{"formula": "trigonal Hf₂TaS₄Se₂", "sg": "P-3m1", "case": "substitutional Te on the S site (TeS) (site 1 of 2), 6.25% Te substitution", "xc": "r2SCAN+D3(BJ)", "cell length a [Å]": 3.594, "unit-cell edge length c [Å]": 18.30, "average nearest-neighbor distance at the 3-coordinate dopant site [Å]": 2.850, "change in average atomic volume [%]": 2.267}
{"formula": "SrCaS2", "sg": "I41/amd", "xc": "vdW-DF-C09", "atomic volume [Å^3/atom]": 24.8}
{"formula": "tetragonal ScMnRh₂", "sg": "P4/mmm", "case": "substitutional Zr on the Sc site (ZrSc), site fraction 1/8", "xc": "r2SCAN meta-GGA", "substitution energy E_sub [eV]": -0.05}
{"formula": "trigonal TiSnSSe₃", "sg": "P3m1", "case": "neutral Se on the S site (SeS) (next to 3 Ti), 36-atom supercell, referenced to the pure elements", "xc": "rVV10", "ΔE_f [eV]": 0.45}
{"formula": "fergusonite LuNbO₄", "case": "substitutional Ru on the Nb site (RuNb), 25% Ru substitution", "xc": "PBEsol+DMFT", "maximum dynamically screened moment of a d shell in the paramagnetic state [μ_B]": 0.866, "largest instantaneous d-shell magnetic moment [μ_B]": 1.611}
{"formula": "YCuS2", "sg": "P21/c", "xc": "r2SCAN+rVV10", "theoretical maximum gap around the Fermi energy [eV]": 1.515, "theoretical energy of the lowest unoccupied state relative to the highest occupied state [eV]": 1.515}
{"formula": "CuMoO₄-III(100) surface", "case": "4.6 Å thick film", "xc": "r2SCAN meta-GGA", "remark": "not the ground state", "electron affinity χ [eV]": 4.65}
{"formula": "monoclinic V₇PbAl₄C₄", "sg": "Cm", "case": "large pair separation", "xc": "rev-vdW-DF2", "remark": "doubtful: it includes the strain energy of another functional's geometry", "pairwise interaction energy ΔE_int (positive = repulsive) [eV]": -1.079}
{"formula": "monoclinic La₂Cu₂Ga", "sg": "C2/m", "xc": "r2SCAN meta-GGA", "DOS near E_F (about ±0.4 eV) [states/eV per atom]": 0.805}
{"formula": "Y3Mn3S8", "sg": "R-3m", "case": "neutral S-on-Mn antisite (6-fold site), 28-atom cell, from the pure elements", "xc": "r2SCAN meta-GGA", "remark": "not the ground state; doubtful: it includes the strain energy of another functional's geometry", "ΔE_f [eV]": 4.59}
{"formula": "tetragonal LaY₄Ag", "sg": "P4/mmm", "case": "substitutional Cd on the Ag site (CdAg), site fraction 1/4", "xc": "r2SCAN+rVV10", "DOS near E_F (about ±0.4 eV) [states/eV per atom]": 1.378}
{"formula": "NiCu3", "sg": "P-6m2", "case": "(11-20) surface, 5.0 Å film", "xc": "HSE06 hybrid DFT", "remark": "doubtful: the cells may be in different spin or electronic states, so their differences needn't come from the stated change", "net magnetization [μ_B/atom]": 0.26}
{"formula": "cubic MgLaAgIn(110) surface", "sg": "F-43m", "case": "5.1 Å thick film", "xc": "r2SCAN meta-GGA", "WF [eV]": 3.27}
{"formula": "monoclinic KMnCl₃", "sg": "P2₁/m", "case": "neutral F interstitial defect (Fᵢ), 30-atom simulation cell", "xc": "HISS", "remark": "not the ground state", "theoretical maximum gap around the Fermi energy [eV]": 2.889, "theoretical energy of the lowest unoccupied state relative to the highest occupied state [eV]": 1.456, "total magnetization of the cell [μ_B]": 29, "highest spin magnetic moment among all atomic sites [μ_B]": 4.542}
{"formula": "Li2CaHfF8", "sg": "I-4", "case": "neutral H interstitial, 24-atom cell", "xc": "MS1", "remark": "doubtful: differences from other cells or methods may come from unequal k-meshes, smearings or other settings", "highest spin magnetic moment among all atomic sites [μ_B]": 0.387}
{"formula": "hexagonal K₂UF₆", "sg": "P-62m", "xc": "HSE06 hybrid DFT", "remark": "doubtful", "theoretical maximum gap around the Fermi energy [eV]": 3.490}
{"formula": "A15 Ta₃Sn", "case": "substitutional Pb on the Ta site (PbTa), site fraction 1/24", "xc": "r2SCAN meta-GGA", "substitution energy E_sub [eV]": 1.69}
{"formula": "TaNi₂P₂", "case": "thin film exposing the (11-20) face, around 15 Å in thickness, indices relative to the ordered structure's axes, outermost Ni exchanged for Pt", "xc": "r2SCAN meta-GGA", "WF [eV]": 4.95}
{"formula": "hexagonal Hf₆NiSe₂", "sg": "P-62m", "xc": "PET-OMat-S (machine-learned potential)", "shear modulus (VRH average) [GPa]": 62.60, "modulus of elasticity (Hill average) [GPa]": 159.9, "elastic modulus C11 [GPa]": 194.3, "elastic modulus C12 [GPa]": 68.73, "elastic modulus C13 [GPa]": 92.76, "elastic modulus C33 [GPa]": 179.5}
{"formula": "monoclinic ZrO₂", "sg": "P2₁/c", "case": "substitutional Ca on the Zr site (CaZr), site fraction 1/8", "xc": "mBEEF", "total magnetization of the cell [μ_B]": 2, "highest spin magnetic moment among all atomic sites [μ_B]": 0.554}
{"formula": "triclinic TlHSnF₆", "sg": "P1", "case": "substitutional In on the Sn site (InSn), site fraction 1/4", "xc": "DFT (PBEsol)", "substitution energy E_sub [eV]": 1.85}
{"formula": "orthorhombic MnB", "sg": "Cmcm", "case": "substitutional Zr on the Mn site (ZrMn), site fraction 1/12", "xc": "r2SCAN meta-GGA", "substitution energy E_sub [eV]": 1.20}
{"formula": "AgNiO₂", "case": "thin film exposing the (001) face, around 7 Å in thickness, indices relative to the ordered structure's axes, outermost Ag exchanged for Na", "xc": "DFT (PBEsol)", "net magnetization [μ_B/atom]": 0.08}
{"formula": "orthorhombic CuAgCr₂Sn₂Se₈", "sg": "Imm2", "xc": "GAM", "atomic volume [Å^3/atom]": 25.3}